First-principles data

Pd2BiTe (space group P-6m2), -2.4% uniaxial strain along [1-100]; HISS; volume per atom 21.7 Å³/atom
rhombohedral Sc4HgP4Te (space group R3m); MS0; volume per atom 20.7 Å³/atom
hexagonal GaZnFe4N2 (space group P-6m2); DFT-r2SCAN; volume per atom 10.7 Å³/atom
cubic Ga8Pt3Pd (space group Pm-3m); SevenNet-l3i5 (machine-learned potential); volume per atom 18.1 Å³/atom
VW3 (space group Immm); DFT-PBEsol; volume per atom 15.0 Å³/atom
orthorhombic AlRuNb (space group Amm2); PET-MAD-S 1.6 (machine-learned potential); volume per atom 15.5 Å³/atom
monoclinic CaCu2SiSSe3 (space group Cm); PET-OMat-S (machine-learned potential); volume per atom 22.5 Å³/atom
LaTaN2O (space group Fmmm), +1.5% biaxial strain in the (100) plane; PET-OMAD-S (machine-learned potential); volume per atom 13.3 Å³/atom
cubic BiInHf6 (space group Pm-3); DFT-PBEsol; volume per atom 21.4 Å³/atom
orthorhombic C2HCl5 (space group Pnma), P = 1 GPa; MACE-MPA-0+D3(BJ) (machine-learned potential); volume per atom 19.4 Å³/atom
rhombohedral Al4Au2Pd (space group R-3m); N12; volume per atom 17.5 Å³/atom
monoclinic CrO2Cl2 (space group P21), P = 0.5 GPa; MACE-MPA-0+D3(BJ) (machine-learned potential); volume per atom 20.9 Å³/atom